DFT results

CH<sub>3</sub>CH<sub>2</sub>CH<sub>2</sub>(a) → CH<sub>3</sub>CHCH<sub>2</sub>(a) + H(a) on the Ru(10-15) facet was studied in optB88-vdW//rev-vdW-DF2 (remark: not checked against measurements), where its reaction energy (each species adsorbed separately) equals -0.57 eV.